Computed values

| Crystal | Space group | System | Theory | Remark | Result |
|---|---|---|---|---|---|
| BiFeAl2O6 | R3 | Va_O⁰ (4-fold site), 40-atom supercell, referenced to the pure elements | r²SCAN+rVV10 | not the ground state | E<sub>f</sub> 3.9 eV |
| La2Sc2Sb2P | I4/mmm | (100) surface, 12.0 Å film | r²SCAN | - | work function Φ 3.2 eV |
| monoclinic Ir<sub>3</sub>Rh | C2/m, #12 | - | r²SCAN | - | cell parameter a 5.418 Å; lattice parameter b 5.418 Å; c lattice constant 8.134 Å |
| (100) orthorhombic Si<sub>2</sub>CGe surface | Fmm2, #42 | 5.2 Å thick film | TM | doubtful: it includes the strain energy of another functional's geometry | surface energy per unit area 1.3 J/m^2 |
| (010) monoclinic Zr<sub>2</sub>Ti<sub>2</sub>C<sub>3</sub> surface | C2/m, #12 | 4.8 Å thick film | HSE | - | work function Φ 3.1 eV |
| TiTaW2 | Imm2 | (010) surface, 4.5 Å film | PET-OMat-S (machine-learned potential) | - | surface energy per unit area 2.5 J/m^2 |
| Zr2AgAl2 | P4/mbm | (100) surface, 9.9 Å film | vdW-DF3-opt2 | - | work function Φ 4.0 eV |
| cubic Ca<sub>2</sub>PtAu | Fm-3m, #225 | neutral nitrogen interstitial, pure-element reservoirs, 32-atom supercell | HSE | doubtful: it includes the strain energy of another functional's geometry | E<sub>f</sub> 0.3 eV |
| monoclinic potassium hexabromoiridate | C2/m, #12 | - | r²SCAN+rVV10 | - | near-Fermi-level density of states (DOS, window half-width ≈ 0.2 eV) 0.554 states/eV per atom; DOS spin polarization near E<sub>F</sub> -86.80 %; largest single-site spin moment (m<sub>max</sub>) 0.557 Bohr magnetons |
| (100) orthorhombic Ca<sub>2</sub>Cu<sub>3</sub>O<sub>5</sub> surface | Cmmm, #65 | 7.7 Å thick film | HISS | - | near-Fermi-level density of states (DOS, window half-width ≈ 0.2 eV) 0.312 states/eV per atom |
| orthorhombic TaMo<sub>3</sub>Rh<sub>2</sub>Co<sub>2</sub> | Fmm2, #42 | - | r²SCAN | - | enthalpy of formation -0.1 eV per atom |
| YScHf2P4 | P2/m | - | HSE | - | near-Fermi-level density of states (DOS, window half-width ≈ 0.4 eV) 0.278 states/eV per atom |
| CsCdN3O6 | R3 | neutral N vacancy, 33-atom cell, from the pure elements | r²SCAN+rVV10 | - | E<sub>f</sub> 1.4 eV |
| Co3N | P6322 | B substituting for N, 1 in 6 | r²SCAN+rVV10 | - | near-Fermi-level density of states (DOS, window half-width ≈ 0.4 eV) 0.903 states/eV per atom; DOS spin polarization near E<sub>F</sub> -65.76 %; net μ<sub>spin</sub> per cell 24.71 Bohr magnetons; largest single-site spin moment (m<sub>max</sub>) 1.496 Bohr magnetons |
| monoclinic strontium tungsten oxide | C2/c, #15 | aluminum-on-tungsten substitution, site fraction 1/4 | r²SCAN | - | cell parameter a 7.672 Å; lattice parameter b 12.00 Å; c lattice constant 5.430 Å; average of the 4 shortest interatomic distances from the doping site 1.764 Å; volume change per atom -0.140 % |
| hexagonal TiTaMo<sub>2</sub>Co<sub>12</sub> | P-6m2, #187 | neutral tantalum-on-molybdenum antisite, 48-atom simulation cell | r²SCAN | - | near-Fermi-level density of states (DOS, window half-width ≈ 0.4 eV) 0.858 states/eV per atom |
| orthorhombic IrRh<sub>3</sub> | Pmmm, #47 | - | GGA-PBEsol | - | enthalpy of formation 0.0 eV per atom |
| monoclinic Ir<sub>2</sub>Sn<sub>3</sub> | C2/c, #15 | - | GGA-PBEsol | - | cell volume per atom 21 A^3/atom |
| AuIn | - | (001) film, about 13 Å thick, with Sn for the outermost In | HISS+SOC | doubtful | near-Fermi-level density of states (DOS, window half-width ≈ 0.2 eV) 0.335 states/eV per atom |
| Hf2ZrNi4Si4 | C2/m | neutral Si vacancy (6-fold site), 33-atom cell, from the pure elements | r²SCAN | doubtful: a label or description may not fit the structure that was computed | E<sub>f</sub> 3.6 eV |
| cubic NbNi<sub>2</sub> | Fd-3m, #227 | manganese-on-nickel substitution, site fraction 1/16 | GGA-PBEsol | - | near-Fermi-level density of states (DOS, window half-width ≈ 0.4 eV) 1.388 states/eV per atom; DOS spin polarization near E<sub>F</sub> 0.02 %; net μ<sub>spin</sub> per cell 0.583 Bohr magnetons; largest single-site spin moment (m<sub>max</sub>) 1.104 Bohr magnetons |
| SrThBr6 | Pmma | sheet, 2 layers | HSE06+D3(BJ) | - | ionisation energy 7.4 eV |
| orthorhombic Ca<sub>6</sub>Zn<sub>5</sub>Sn | Immm, #71 | - | GGA-PBEsol | - | elastic Debye temperature θ<sub>D</sub> 280.2 K |
| tetragonal La<sub>5</sub>Ga<sub>2</sub>Sn | I4/mcm, #140 | neutral gallium-on-lanthanum antisite (14-fold site), 32-atom simulation cell | r²SCAN | - | average displacement of first-nearest-neighbor atoms away from the defect site -0.027 Å; largest host-atom relaxation distance 0.259 Å |